crystal & system & theory & remark & minimum harmonic wavenumber among the band's modes [1/cm] & highest harmonic frequency in the band [1/cm] & harmonic wavenumber for polarization perpendicular to the surface [1/cm] & ν̃_harm for in-plane polarised light [1/cm] \\
\hline
α-cristobalite SiO2(101) with 4.9 single silanols per nm² & band of the Si-O stretch of OH bonded to Si (mixed with the bend of OH bonded to Si; motion of the slab's own bonds; 8 modes per cell) at the reacting site before the step O-H* + SiPh(OMe)3 → O-SiPh(OMe)2* + MeOH, 1.6 nm² cell & r2SCAN+rVV10 & such values missed their lab check in r2SCAN+rVV10 & 890 & 957 & 926 & 914 \\